Computed values

crystal, system, functional, remark, mean length of the stretching bonds [Å]
(101) surface of α-cristobalite SiO₂ with 4.9 Q³ silanols/nm², "band of the symmetric C-H stretch of CH3 bonded to N (6 modes per cell) at the reacting site after the step B-O-H* + Hf(NMe2)4 → B-O-Hf(NMe2)3* + HNMe2 (earlier: BCl3 binds at O-H and loses Cl as HCl, then H2O replaces the grafted group's Cl with OH, releasing HCl (twice)), 1.6 nm² surface cell", rev-vdW-DF2, the product may have lower forms, 1.110